With PBEsol+D3(BJ), we obtain for Ca2Al2Se5 (space group P-3m1) a lowest optical phonon frequency at Γ (imaginary shown as negative) of 33.88 cm-1.

With HSE12s, we obtain for WSi (space group P213) an average volume per atom of 14.2 Å^3/atom.

With LC-ωPBE, we obtain for AgGaSTe (space group I212121) (on the lattice of AgInSTe) a theoretical E_gap of 5.58 eV.

Calculations on Y2CuNi (space group P4/mmm) with PBEsol yield an incompressibility of 85 GPa.

With LDA, we obtain for LaAuSn (space group P63mc) (-2% biaxial strain in the (0001) plane) (remark: doubtful: the average over energy may be far from the value at the Fermi level itself, and can even change the other way) a N(E) within ~0.2 eV of E_F of 0.457 states/eV per atom.

Calculations on Cd4S2SeTe (space group Amm2) with PET-OMat-S+D3(BJ) (machine-learned potential) (remark: without LO-TO splitting) yield a highest optical phonon frequency at Γ of 263 cm-1.

With HSE06+D3(BJ), we obtain for Hg4Br5ClI2 (space group Fmm2) (remark: doubtful: the cell and its end members may not have kept one structure) an energy of mixing ΔE_mix (reference states: Hg2Br3I and Hg2Cl3I, both in space group Pmm2) of 0.622 meV atom⁻¹.

With r²SCAN+D3(BJ), we obtain for ordered BBr0.5I2.5 (space group Pm) (at 8 GPa) a lowest optical phonon frequency at Γ (imaginary shown as negative) of 56.16 cm-1.

With PBEsol, we obtain for Li2MgHgN2 (space group R3m) an average volume per atom of 11.7 Å^3/atom.

Calculations on anti-K2NiF4-type Ca4Bi2O (+4.5% shear strain between [100] and [001]) with PBEsol+D3(BJ) (remark: doubtful) yield an ε(0) of 26.5.

With GW (G₀W₀@r²SCAN), we obtain for ZrSn2S3Se3 (space group P3m1) (-0.75% uniaxial strain along [11-20]) a theoretical E_gap of 1.37 eV.

With PBEsol, we obtain for Ag2InBS4 (space group I-4) (+1% biaxial strain in the (001) plane) a lowest optical phonon frequency at Γ (imaginary shown as negative) of 27.07 cm-1.